First-principles data

SnAl2GeP4 (Fmm2) was studied in rMS-RPBEl, where its energy of formation equals -0.17 eV per atom.
Mo5Cr (C2/m) was studied in MACE-MPA-0 (machine-learned potential), where its energy of formation equals 0.05 eV per atom.